{"formula": "CaLaZn", "sg": "I4mm, #107", "case": "neutral calcium-on-zinc antisite defect, 27-atom cell, from the pure elements", "xc": "PET-OMat-S (machine-learned potential)", "ΔEf [eV]": 1.3}
{"formula": "Rb3KZn2SnPb", "sg": "Pm, #6", "xc": "LDA", "remark": "doubtful: it includes the strain energy of another functional's geometry", "Rb3KZn2Pb2–Rb3KZn2Sn2 mixing energy (Pm endmembers as reference) [meV per atom]": 0.296}
{"formula": "CuAu3Ag6", "sg": "C2, #5", "xc": "r²SCAN", "mean separation ⟨d⟩ between gold and its 12 closest neighbors [Å]": 2.884, "mean separation ⟨d⟩ between copper and its 12 closest neighbors [Å]": 2.856}
{"formula": "YAlO3 perovskite", "case": "phosphorus-for-oxygen substitution (4-fold site), 4.17% P", "xc": "LDA", "computed maximum bandgap in the neighbourhood of the Fermi energy [eV]": 3.381, "computed energy separation between the highest filled and lowest empty states [eV]": 0.399}
{"formula": "MgPd4Zn2Ga", "sg": "P4/mmm", "xc": "HSEsol", "density of states within about 0.4 eV of the Fermi energy [states/eV per atom]": 0.248}
{"formula": "Rh3Ni", "sg": "I4/mmm, #139", "case": "(100) surface, 7.4 Å film", "xc": "optPBE-vdW", "remark": "doubtful: it includes the strain energy of another functional's geometry", "surface formation energy [J m⁻²]": 2.4}
{"formula": "V2MoWO10", "sg": "P-4, #81", "xc": "PBEsol", "VMoO5–VWO5 mixing energy (P4/n endmembers as reference) [meV per atom]": 0.496}
{"formula": "MoIn2SbO8", "sg": "Cmmm, #65", "case": "neutral oxygen vacancy defect (next to 2 In and 1 Sb), 24-atom cell, from the pure elements", "xc": "r2SCAN+D3(BJ)", "remark": "not the ground state; doubtful: it includes the strain energy of another functional's geometry", "ΔEf [eV]": 3.6}
{"formula": "BiAsS3", "sg": "Pnma, #62", "case": "(001) surface, 13.0 Å film", "xc": "HISS", "computed direct gap Eg,dir [eV]": 1.928}
{"formula": "HfNb2Mo", "sg": "P4/mmm, #123", "xc": "HSE06", "remark": "doubtful: it includes the strain energy of another functional's geometry", "formation energy from the elements [eV per atom]": 0.0}
{"formula": "CaZrN2", "sg": "R-3m, #166", "xc": "LDA", "computed maximum bandgap in the neighbourhood of the Fermi energy [eV]": 0.340, "computed energy separation between the highest filled and lowest empty states [eV]": 0.340}
{"formula": "Sn2Si4C5Ge", "sg": "P2, #3", "case": "neutral germanium-on-tin antisite defect, 24-atom cell, from the pure elements", "xc": "MACE-MPA-0 (machine-learned potential)", "ΔEf [eV]": -0.6}
{"formula": "CsPdTe", "sg": "C2/m, #12", "case": "neutral palladium vacancy defect, 36-atom cell", "xc": "AM05", "density of states within about 0.4 eV of the Fermi energy [states/eV per atom]": 0.514}
{"formula": "Sc3RhCo2Ge3", "sg": "Amm2, #38", "case": "(010) surface, 5.5 Å film", "xc": "r²SCAN", "work function φ [eV]": 3.4}
{"formula": "Pd8AgZn2", "sg": "Immm", "case": "(001) surface, 11.9 Å film", "xc": "PBEsol", "density of states within about 0.2 eV of the Fermi energy [states/eV per atom]": 0.995}
{"formula": "InAl2P2As", "sg": "I-4m2, #119", "case": "(100) surface, 6.0 Å film", "xc": "HSE06", "computed bandgap [eV]": 1.0}